DFT results

[DFT (r2SCAN)] Al2GaMn (space group #139): crystallographic density Dx = 5.07 g cm⁻³, decomposition energy ΔEd (compound minus competing phases) = 23 meV atom⁻¹, cohesive energy of the solid = 3.49 eV atom⁻¹, electronic density of states at the Fermi level N(EF) = 0.33 per eV per atom
[hybrid DFT (HSE06)] CaMn(CO3)2 (space group R-3): theoretical smallest direct gap = 5.54 eV
[hybrid DFT (HSE06)] Zn24Hg7GeSe32 (space group #8): heat of formation = -0.71 eV atom⁻¹
[a hydrogen-like model (on r2SCAN+rVV10's band mass)] HgAg2GeTe3S (space group #8), Li_{i} defect (remark: a hydrogen-like estimate): donor depth below Ec = 0.01 eV, deepest defect energy level (above the VBM or below the CBM, whichever is closer) = 0.01 eV
[DFT (r2SCAN)] Al2GaFe3 (space group #194): crystallographic density Dx = 6.07 g cm⁻³, decomposition energy ΔEd (compound minus competing phases) = 82 meV atom⁻¹, cohesive energy of the solid = 4.13 eV atom⁻¹, electronic density of states at the Fermi level N(EF) = 0.61 per eV per atom
[DFT (r2SCAN)] Hf2O(111) surface (space group #58): electron work function = 3.77 eV
[DFT (r2SCAN)] vysotskite (palladium(II) sulfide) (space group #84), (120) slab: surface formation energy = 0.89 J/m2
[r2SCAN+rVV10] As4Se2S3(010) surface (space group #15) (remark: the crystal distorts in a learned potential): electron affinity χ from a semilocal functional = 4.27 eV, ionization potential (semilocal DFT) = 5.16 eV
[DFT (r2SCAN)] VAg4O4 (space group #82): crystallographic density Dx = 6.83 g cm⁻³, decomposition energy ΔEd (compound minus competing phases) = 40 meV atom⁻¹, cohesive energy of the solid = 4.13 eV atom⁻¹, electronic density of states at the Fermi level N(EF) = 0.14 per eV per atom
[DFT (r2SCAN)] Au7Rb3(201) surface (space group #65): electron work function = 2.94 eV
[hybrid DFT (HSE06)] Ta2InBiO8 (space group #2): theoretical band gap = 4.47 eV
[hybrid DFT (HSE06)] LuCrO3 (space group Pnma): magnetic moment per atom = 0.00 μB per atom